Calculated properties

According to hybrid DFT (HSE06), Sb substituting for S (next to 4 Zn) in Cd2Zn3S5 (space group Cm) (1 in 15) (remark: doubtful: the run may have ended in a false, metastable or unconverged electronic or spin state) has a calculated largest energy gap near the Fermi level of 1.540 eV, a net spin magnetisation per cell of 0.000 μB and a max. atomic spin moment m_s of 0.000 μB.

At the DFT (LDA) level, the (101) facet of CdCoOS (space group P4/nmm) (t_film = 10.2 Å) shows a near-Fermi-level density of states (DOS, window half-width ≈ 0.2 eV) of 0.745 states/eV per atom, a spin polarization near the Fermi level of -59.74 % and a max. atomic spin moment m_s of 2.512 μB.

According to OFR2, InGa3N3As (space group Cm) has a near-Fermi-level density of states (DOS, window half-width ≈ 0.2 eV) of 0.060 states/eV per atom.

At the SevenNet-0 (machine-learned potential) level, a neutral Pt vacancy in Y5Co2Pt (space group Fmmm) (32-atom cell, from the pure elements) shows a formation energy E_f of 3.01 eV.

According to rev-vdW-DF2, the calcium antimonide CaSb (space group R3m) (remark: doubtful: it includes the strain energy of another functional's geometry) has a formation energy per atom of -0.86 eV/atom.

According to DFT-PBEsol, the (10-10) facet of Hf2TlC MAX phase (t_film = 5.7 Å) has an electron work function of 4.04 eV.

According to DFT-PBEsol, a neutral V vacancy (14-fold site) in Ti4V9 (space group R-3m) (52-atom cell, Ti-rich) has a formation energy E_f of 2.38 eV.

At the DFT (LDA) level, the (11-20) surface of RbLi2BiCl6 (space group R-3) (9.9 Å film) shows an ionisation energy of 7.21 eV.

According to PBEsol+DMFT, a nanosheet of 2H-VSe2 (space group P6_3/mmc) (layer count 2) has a largest persistent d-electron local moment in the paramagnet of 0.665 μB, a max. instantaneous d moment of 1.891 μB and a m*/m_band of 1.733.

According to HISS+SOC, the (001) facet of PbVO3Cl (space group Pnma) (t_film = 10.7 Å) has an ionisation energy of 8.44 eV.

At the DFT (r2SCAN) level, BSi2As (space group I-42d) (remark: doubtful: the gap is so narrow that the bands may be inverted) shows a harmonic mean of the directional hole effective masses of 0.254 m₀.

At the DFT (r2SCAN) level, V_Rh^{×} (13-fold site) in La-Rh-In compound LaRh6In5 (space group Cmmm) (36-atom supercell) shows a mean outward relaxation of the nearest neighbours around the defect of -0.013 Å and a maximum host-atom displacement of 0.163 Å.